Computed values

* Cs2TiGe3O9 (P63/m): HSE06 ΔH_f -2.10 eV/atom
* FeCo7 (Im-3m): r²SCAN ΔH_f -0.05 eV/atom
* W2Si (I4/mcm): r²SCAN ΔH_f -0.14 eV/atom
* magnesite (MgCO3) (R-3c): r2SCAN+rVV10 ΔH_f -2.26 eV/atom; vs measured: formation enthalpy = -1095.8 kJ/mol (298 K)
* LuMn2Ga2C (P4/mmm): r²SCAN ΔH_f -0.36 eV/atom
* A15 V3Pd: r²SCAN ΔH_f -0.16 eV/atom
* Zr3Te2 (I4/mmm): optB86b-vdW ΔH_f -0.74 eV/atom
* Bi3V16O32 (P1): r2SCAN+U ΔH_f -2.35 eV/atom
* Ruddlesden-Popper Sr3Fe2O6: r²SCAN ΔH_f -2.52 eV/atom; vs measured: formation enthalpy = -684.6 kcal/mol (298 K)
* Zr5Bi (Cmmm): r²SCAN ΔH_f -0.16 eV/atom
* TcCo4Sn6 (I-42m): r²SCAN ΔH_f 0.21 eV/atom
* MgRuO4 (P2/c): r²SCAN ΔH_f -1.60 eV/atom